| Compound | Case | Functional | Shortest C-Si distance [Å] | Shortest C-Ti distance [Å] | Bader charge of the C solute [e] | Expansion normal to the boundary, relative to the clean one [Å] |
|---|---|---|---|---|---|---|
| C54 TiSi2 (131) twin boundary with interstitial carbon | 1.37 solute atoms per square nanometre, a-axis shortest, c-axis longest | r²SCAN | 1.85 | 2.04 | -2.72 | 0.14 |